Calculated properties

crystal & case & theory & remark & result \\
\hline
a-SiO$_{2}$ terminated by OH at an areal density of 4.1 nm⁻² & band of the bend of OH bonded to Si (the highest in wavenumber of 3 such; one mode per cell) at the reacting site before the step O-H* + O-Hf(OH)3* → (O)2Hf(OH)2* + H2O (earlier: HfCl4 binds at O-H and loses Cl as HCl, then H2O replaces the grafted group's Cl with OH, releasing HCl (three times)), simulation cell of 1.5 nm² & rev-vdW-DF2 & such values missed their lab check in r2SCAN+rVV10; one small patch, and a learned potential made the glass & harmonic vibrational frequency 1112 cm-1 \\
gas-phase dissociative electron attachment e⁻ + ZnH(OSiMe3) → ZnH + OSiMe3⁻ & - & CCSD(T)//ωB97X-D3(BJ) & not checked against measurements & reaction threshold energy from thermochemistry at 0 K 1.83 eV \\